compound; space group; functional; remark; formation energy from the elements [eV atom⁻¹]
Sb4As2S3; C2/m; PBEsol; -; -0.09
Mn5Fe7Co2Ge2; Pm, #6; r2SCAN; -; -0.06
Ta8Pb; I4/mmm, #139; HSE06; doubtful: the cell's symmetry or starting geometry may have kept it from a lower structure; 0.05
HgMg2Zn2SeTe4; Cm; LDA; doubtful: it includes the strain energy of another functional's geometry; -0.49
MgYCu2; Fm-3m; SevenNet-l3i5 (machine-learned potential); -; -0.21
NbSnS4; C2/m; rev-vdW-DF2; -; -0.79
SrBe2PAs; I4mm, #107; HSE06; doubtful: it includes the strain energy of another functional's geometry; -0.75
BaSe2O5; C2/c, #15; LDA; doubtful: it includes the strain energy of another functional's geometry; -1.74
InMnVF6; P312, #149; r2SCAN+rVV10; doubtful: it includes the strain energy of another functional's geometry; -2.77
Pd5Zn; P-62m, #189; LDA; doubtful: it includes the strain energy of another functional's geometry; -0.19
LaPb; I41/amd, #141; TM; doubtful: it includes the strain energy of another functional's geometry; -0.62
SbSe2; C2/m, #12; r2SCAN+D4; doubtful: it includes the strain energy of another functional's geometry; -0.24
Ir2As2TeSe; P21, #4; vdW-DF2; -; -0.23
Ti4Co; I4/m, #87; BEEF-vdW; doubtful: it includes the strain energy of another functional's geometry; -0.15
FePtCu2; P4mm; r2SCAN; doubtful: it includes the strain energy of another functional's geometry; -0.07
Y4Zn3Ga; R-3m, #166; r2SCAN; -; -0.49